Calculated properties

osmium silicide OsSi [Pm-3m], Os_i center; r2SCAN (remark: a host atom left its site as it relaxed); relaxation volume in a 216-site supercell 31.3 Å³; shortest defect–Si distance 2.19 Å; Bader charge of the Os defect atom -1.44 e